crystal	case	theory	scissile Ru–Cl bond distance [angstrom]	Mayer bond order of the Ru–Cl bond broken in the reaction	separation of the carbon and chlorine atoms between which the reaction forms a bond [angstrom]	bond order (Mayer) of the C–Cl bond formed on going from reactants to products
post-reactive complex in the gas-phase abstraction reaction of RuCl2(CO)3 with CH3 to give RuCl(CO)3 and CH3Cl	spin doublet	ωB97X-D3(BJ)	2.66	0.35	1.78	0.91